Simulation summary

Calculations on YGa2AlN4 (space group Pm) with PET-OMAD-S (machine-learned potential) (remark: without LO-TO splitting) yield a highest phonon wavenumber at q = 0 (without LO–TO splitting) of 784 cm-1.

With PBE+D2, we obtain for hexagonal close-packed magnesium (+2.25% uniaxial strain along [11-20]) a density of states within about 0.2 eV of the Fermi energy of 0.393 states/eV per atom and a uniaxial normal stress (compression negative) of 0.319 GPa.

Calculations on PbBr2 (lead bromide) (space group P42/mnm) (+1% biaxial strain in the (001) plane) with DFT (PBEsol) yield a harmonic mean of the directional hole effective masses of 0.816 m₀, a total energy per atom referenced to zero strain of 0.655 meV per atom and a mean biaxial stress (tension positive) of 0.300 GPa.

With SevenNet-l3i5+D3(BJ) (machine-learned potential), we obtain for GaAlAs2 (space group Cm) a configurational energy (Cm ordering taken as zero) of -1.440 meV per atom.

Calculations on GdS (space group Fm-3m) with DFT (PBEsol) (remark: not the ground state) yield a θ_D^el of 321.9 K. Experimentally, it has a Debye temperature of 325 K (NaCl structure, from elastic constants, from measured elastic constants).

With DFT (PBE), we obtain for LuAlO3 (space group C2/m) (at 6 GPa) an electron band mass of 0.85 m₀.

With WC, we obtain for GeS (germanium monosulfide) (space group F-43m) (remark: doubtful: it includes the strain energy of another functional's geometry) an E − E_rocksalt of 359.6 meV per atom.

Calculations on Mg2GaAl3O8 (space group C2/m) with MACE-MPA-0 (machine-learned potential) yield a shear modulus (VRH average) of 108.4 GPa, a VRH Young's modulus of 273.3 GPa, a ν (Hill average) of 0.260, a speed of sound (longitudinal, polycrystalline) of 9.200 km/s, a transverse wave speed c_T in a polycrystalline solid of 5.240 km/s and a θ_D^el of 809.5 K.

Calculations on Ba3V4O9 (space group C2) with PBE+U yield a cell length a of 9.807 Å, a unit-cell edge length b of 5.692 Å, a length of lattice vector c of 8.477 Å and a conventional-cell β of 113.1 °.

Calculations on CoRu (space group R-3m) with DFT (PBEsol) (remark: not the ground state) yield a volumetric mass density of 11.16 g/cm3, an average nearest-neighbour interatomic distance of 2.545 Å, a cell length a of 2.581 Å, a length of lattice vector c of 12.38 Å and a mean distance d_avg of the 12 nearest atoms from the Ru site of 2.563 Å.

With PBE0, we obtain for KAlTe2 (space group I4/mcm) (-1% biaxial strain in the (001) plane) a calculated band gap E_g of 3.0 eV.

Calculations on InBP2 (space group R3m) (-1.5% biaxial strain in the (10-10) plane) with DFT (PBE) yield a (10-10) out-of-plane strain of 1.284 %.